DFT (PBE) gives CuInS2 (R-3m) a mean Fermi velocity of 3.619 10⁵ m/s.
TPSS gives hcp Zn (P63/mmc) (+2% uniaxial strain along [0001]) (remark: doubtful) a mean Fermi velocity of 14.57 10⁵ m/s.
DFT (LDA) predicts that PbZrCSe (R3m) has a mean Fermi velocity of 2.559 10⁵ m/s.
PBE+D3(BJ) predicts that NaCl-type AgF has a mean Fermi velocity of 2.047 10⁵ m/s.
DFT (PBEsol) gives orthorhombic Se (Pmma) (biaxially strained by -1.2% in the (100) plane) (remark: doubtful) a mean Fermi velocity of 11.43 10⁵ m/s.
LAK gives rhombohedral Zr2PO (R-3m) (at p = 7.5 GPa) a mean Fermi velocity of 5.757 10⁵ m/s.
AM05 gives NiAg3 (Pm-3m) a mean Fermi velocity of 5.040 10⁵ m/s.
DFT (r2SCAN) gives tetragonal TaAl (P4/mmm) (in the VAl lattice) (remark: doubtful) a mean Fermi velocity of 6.425 10⁵ m/s.
DFT (LDA) gives cubic TiAl3 (remark: doubtful) a mean Fermi velocity of 5.086 10⁵ m/s.
revPBE gives HgSiBi2 (P3m1) (at 3 GPa) (remark: doubtful) a mean Fermi velocity of 4.767 10⁵ m/s.
DFT (LDA) gives trigonal AgAuCuIn (P3m1) (remark: doubtful) a mean Fermi velocity of 10.25 10⁵ m/s.
DFT (LDA) predicts that orthorhombic Sn2AsBr (Amm2) (at p = 1.5 GPa) has a mean Fermi velocity of 5.003 10⁵ m/s.